* CaGa2Al6 [P4/mmm]: DFT-r2SCAN Ga–Ga nearest-neighbor distance 2.48 angstrom, distance between the nearest gallium and aluminum atoms 2.61 angstrom, Al–Al nearest-neighbor distance 2.84 angstrom, distance between the nearest calcium and gallium atoms 3.15 angstrom
* Cu3GeO4 [Pmn2_1]: DFT-r2SCAN distance between the nearest germanium and oxygen atoms 1.75 angstrom, distance between the nearest copper and oxygen atoms 1.90 angstrom
* SrCuGa4 [Cmcm]: DFT-r2SCAN distance between the nearest copper and gallium atoms 2.42 angstrom, Ga–Ga nearest-neighbor distance 2.62 angstrom, distance between the nearest strontium and gallium atoms 3.04 angstrom
* BaMgAgAs2 (barium magnesium silver arsenide) [I-4m2]: DFT-r2SCAN distance between the nearest silver and arsenic atoms 2.69 angstrom, distance between the nearest magnesium and arsenic atoms 2.69 angstrom, distance between the nearest barium and arsenic atoms 3.49 angstrom
* Tl5In3Se8 (thallium indium selenide) [P-42m]: r2SCAN+rVV10 distance between the nearest indium and selenium atoms 2.62 angstrom, distance between the nearest thallium and selenium atoms 2.69 angstrom
* Gd3Os4Ge13 [Pm-3n]: DFT-r2SCAN distance between the nearest osmium and germanium atoms 2.49 angstrom, Ge–Ge nearest-neighbor distance 2.61 angstrom, distance between the nearest gadolinium and osmium atoms 3.20 angstrom
* Y2AgSb4 [P-4m2]: r2SCAN+rVV10 distance between the nearest silver and antimony atoms 2.69 angstrom, Sb–Sb nearest-neighbor distance 3.07 angstrom, distance between the nearest yttrium and antimony atoms 3.18 angstrom
* BaCrN2 (barium chromium nitride) [Cmce]: DFT-r2SCAN distance between the nearest chromium and nitrogen atoms 1.78 angstrom, distance between the nearest barium and nitrogen atoms 2.77 angstrom
* Rb5TlI6 [C2/m]: r2SCAN+rVV10 distance between the nearest thallium and iodine atoms 3.55 angstrom, distance between the nearest rubidium and iodine atoms 3.62 angstrom
* Au3ZnSb2 (gold zinc antimonide) [I4/mmm]: DFT-r2SCAN distance between the nearest gold and zinc atoms 2.64 angstrom, distance between the nearest gold and antimony atoms 2.70 angstrom
* γ′-NbCo3: DFT-r2SCAN distance between the nearest niobium and cobalt atoms 2.56 angstrom
* C18H8B2N4O4 [P-1]: r2SCAN+rVV10 distance between the nearest carbon and hydrogen atoms 1.08 angstrom, distance between the nearest carbon and nitrogen atoms 1.16 angstrom, distance between the nearest carbon and oxygen atoms 1.37 angstrom, C–C nearest-neighbor distance 1.38 angstrom, distance between the nearest boron and oxygen atoms 1.39 angstrom
* TeSe2 [P2_1/c]: r2SCAN+rVV10 Se–Se nearest-neighbor distance 2.38 angstrom, distance between the nearest tellurium and selenium atoms 2.60 angstrom
* LaPrI6 (lanthanum praseodymium iodide) [Amm2]: r2SCAN+rVV10 distance between the nearest praseodymium and iodine atoms 3.17 angstrom, distance between the nearest lanthanum and iodine atoms 3.19 angstrom
* BaAg2Ga5 intermetallic [Immm]: DFT-r2SCAN distance between the nearest silver and gallium atoms 2.57 angstrom, distance between the nearest barium and silver atoms 3.46 angstrom
* Sc5TiRh6 intermetallic [Cmmm]: DFT-r2SCAN distance between the nearest titanium and rhodium atoms 2.70 angstrom, distance between the nearest scandium and rhodium atoms 2.73 angstrom
* C18H24O2 [P-1]: r2SCAN+rVV10 distance between the nearest carbon and hydrogen atoms 1.08 angstrom, distance between the nearest carbon and oxygen atoms 1.35 angstrom, C–C nearest-neighbor distance 1.37 angstrom
* FeIr4Zn2Ge (iron iridium zinc germanide) [P4/mmm]: DFT-r2SCAN distance between the nearest iridium and germanium atoms 2.59 angstrom, distance between the nearest iridium and zinc atoms 2.59 angstrom, distance between the nearest iron and iridium atoms 2.62 angstrom
* NiPd5Ga2 intermetallic [Pbam]: DFT-r2SCAN distance between the nearest nickel and palladium atoms 2.53 angstrom, distance between the nearest palladium and gallium atoms 2.57 angstrom
* LaSc4Pd5 [P4/mmm]: DFT-r2SCAN distance between the nearest scandium and palladium atoms 2.77 angstrom, distance between the nearest lanthanum and palladium atoms 3.24 angstrom
* RhCu6Au2 intermetallic [Amm2]: DFT-r2SCAN Cu–Cu nearest-neighbor distance 2.37 angstrom, distance between the nearest copper and gold atoms 2.59 angstrom, distance between the nearest rhodium and copper atoms 2.61 angstrom
* HfPd9Zn2 intermetallic [P4/mmm]: DFT-r2SCAN distance between the nearest palladium and zinc atoms 2.71 angstrom, Pd–Pd nearest-neighbor distance 2.74 angstrom, distance between the nearest hafnium and palladium atoms 2.78 angstrom
* Sr4N2HBr [R-3m]: DFT-r2SCAN distance between the nearest strontium and nitrogen atoms 2.61 angstrom, distance between the nearest strontium and hydrogen atoms 2.86 angstrom, distance between the nearest strontium and bromine atoms 3.25 angstrom
* BaMg2NiIn intermetallic [P4/mmm]: DFT-r2SCAN distance between the nearest nickel and indium atoms 2.50 angstrom, distance between the nearest magnesium and nickel atoms 2.53 angstrom, distance between the nearest barium and magnesium atoms 3.56 angstrom